Computed values

With r²SCAN+rVV10 with HSE06 band edges, we obtain for the NaN3(01-12)/SrO2(001) interface an Ev(film) - Ev(substrate) of -0.23 eV and an Ec(film) - Ec(substrate) of 0.30 eV.
Calculations on P42/nmc ZrO2(101) on Cmcm CaSO4(100) with r²SCAN+rVV10 with HSE06 band edges yield an Ev(film) - Ev(substrate) of 0.17 eV and an Ec(film) - Ec(substrate) of -2.35 eV.
Calculations on the ZnSnAs2(100)/BeTe(100) interface, lattice match 2 with r²SCAN+rVV10 (remark: not checked against measurements) yield an Ev(film) - Ev(substrate) of 0.63 eV and an Ec(film) - Ec(substrate) of -1.12 eV.
With r²SCAN+rVV10 with HSE06 band edges, we obtain for Pnma GdScO3(100) on Pnma Bi2S3(100) (remark: 4f levels left out) an Ev(film) - Ev(substrate) of -1.45 eV.
Calculations on the BaMg2P2(0001)/Ba3Nb2O8(0001) interface with r²SCAN+rVV10 with HSE06 band edges yield an Ev(film) - Ev(substrate) of 3.83 eV and an Ec(film) - Ec(substrate) of -0.60 eV.
Calculations on the SrTa2O6(100)/GdScO3(100) interface with r²SCAN+rVV10 with HSE06 band edges (remark: 4f levels left out) yield an Ev(film) - Ev(substrate) of -0.46 eV and an Ec(film) - Ec(substrate) of -1.94 eV.
With r²SCAN+rVV10 with HSE06 band edges, we obtain for the RuSb2(010)/CaZnF4(101) interface an Ev(film) - Ev(substrate) of 4.46 eV and an Ec(film) - Ec(substrate) of -2.84 eV.
With r²SCAN+rVV10 with HSE06 band edges, we obtain for P-3m1 Ag2BaS2(0001) on R-3m BaTiF6(11-20) an Ev(film) - Ev(substrate) of 5.10 eV and an Ec(film) - Ec(substrate) of 0.45 eV.
Calculations on the hexagonal CdSe(11-20)/SrCN2(11-20) interface with r²SCAN+rVV10 with HSE06 band edges yield an Ev(film) - Ev(substrate) of 0.09 eV and an Ec(film) - Ec(substrate) of -2.86 eV.
Calculations on the InGaP2(001) [zincblende (100)]/La2O2S(01-11) interface with r²SCAN+rVV10 with HSE06 band edges yield an Ev(film) - Ev(substrate) of 1.89 eV and an Ec(film) - Ec(substrate) of -0.41 eV.
With r²SCAN+rVV10 with HSE06 band edges, we obtain for R-3 ZnTiO3(0001) on P-3c1 Mg4Nb2O9(0001) an Ev(film) - Ev(substrate) of -0.04 eV and an Ec(film) - Ec(substrate) of -0.52 eV.
With r²SCAN+rVV10 with HSE06 band edges, we obtain for the AlGaAs2(100) [zincblende (110)]/Ca3SiO(100) interface an Ev(film) - Ev(substrate) of -0.85 eV and an Ec(film) - Ec(substrate) of 0.34 eV.
With r²SCAN+rVV10 with HSE06 band edges, we obtain for the Y3Al5O12(110)/InAs(110) interface an Ev(film) - Ev(substrate) of -3.12 eV and an Ec(film) - Ec(substrate) of 2.83 eV.
Calculations on the AlInAs2(112) [zincblende (110)]/CdGeAs2(110) interface, lattice match 3 with r²SCAN+rVV10 (remark: not checked against measurements) yield an Ev(film) - Ev(substrate) of -0.19 eV and an Ec(film) - Ec(substrate) of 0.82 eV.
Calculations on F-43m AlSb(110) on F-43m CuI(110) with r²SCAN+rVV10 (remark: not checked against measurements) yield an Ev(film) - Ev(substrate) of 0.21 eV and an Ec(film) - Ec(substrate) of -0.07 eV.
With r²SCAN+rVV10 with HSE06 band edges, we obtain for the cubic CdSe(100)/AcOBr(001) interface an Ev(film) - Ev(substrate) of 1.60 eV and an Ec(film) - Ec(substrate) of -2.19 eV.
With r²SCAN+rVV10 with HSE06 band edges, we obtain for the PbI2(0001) [4H polytype]/MnO2(101) interface an Ev(film) - Ev(substrate) of 1.16 eV.
Calculations on the GeSb2Te4(0001)/WS2(0001) interface with r²SCAN+rVV10 with HSE06 band edges yield an Ev(film) - Ev(substrate) of 0.81 eV.
With r²SCAN+rVV10 with HSE06 band edges, we obtain for the BiTaO4(010)/Zr3GeO8(101) interface an Ev(film) - Ev(substrate) of 0.61 eV and an Ec(film) - Ec(substrate) of -0.89 eV.
Calculations on the orthorhombic BaTiO3(010)/GaP(110) interface with r²SCAN+rVV10 with HSE06 band edges yield an Ev(film) - Ev(substrate) of -3.19 eV and an Ec(film) - Ec(substrate) of -1.89 eV.
Calculations on the Si(100)/ZnIn2Se4(100) interface with r²SCAN+rVV10 with HSE06 band edges yield an Ev(film) - Ev(substrate) of 0.76 eV and an Ec(film) - Ec(substrate) of 0.06 eV.
Calculations on the AlGaAs2(112) [zincblende (110)]/Ge(110) interface, lattice match 2 with DFT-HSE06 (remark: not checked against measurements) yield an Ev(film) - Ev(substrate) of -0.87 eV and an Ec(film) - Ec(substrate) of 0.19 eV.
Calculations on the TbN(100)/TeO2(100) interface with r²SCAN+rVV10 with HSE06 band edges (remark: 4f levels left out) yield an Ev(film) - Ev(substrate) of 2.03 eV and an Ec(film) - Ec(substrate) of -1.36 eV.
With r²SCAN+rVV10 with HSE06 band edges, we obtain for the AgAuF4(100)/SrBi2Ta2O9(100) interface an Ev(film) - Ev(substrate) of 0.52 eV and an Ec(film) - Ec(substrate) of -0.91 eV.